When Cs3RbK2H6 (space group C2/m) is calculated with r2SCAN+rVV10 shifted to the HSE06 gap, the zero-frequency electronic refractive index is 1.67, the electronic dielectric constant is 2.78, the real part of the complex refractive index at 589 nm is 1.72, the optical anisotropy Δn in the long-wavelength limit is 0.004, the Δn at 589 nm is 0.004 and the reciprocal dispersive power is 16. When Lu(OH)2Cl (space group P21/m) is calculated with r2SCAN+rVV10 shifted to the HSE06 gap, the zero-frequency electronic refractive index is 1.83, the electronic dielectric constant is 3.35, the real part of the complex refractive index at 589 nm is 1.85, the optical anisotropy Δn in the long-wavelength limit is 0.072, the Δn at 589 nm is 0.075 and the reciprocal dispersive power is 56. We ran r2SCAN+U shifted to the HSE06 gap on LaNi2O4 (space group C2/c) and found that its zero-frequency electronic refractive index is 2.32, its electronic dielectric constant is 5.38, its real part of the complex refractive index at 589 nm is 2.54, its optical anisotropy Δn in the long-wavelength limit is 0.434, its Δn at 589 nm is 0.625 and its photon energy hν at the 1 per micron onset of direct absorption is 2.34 eV. When KSc(SeO3)2 (space group Pnma) is calculated with r2SCAN shifted to the HSE06 gap, the zero-frequency electronic refractive index is 1.81, the electronic dielectric constant is 3.27, the real part of the complex refractive index at 589 nm is 1.84, the optical anisotropy Δn in the long-wavelength limit is 0.113, the Δn at 589 nm is 0.123 and the reciprocal dispersive power is 37.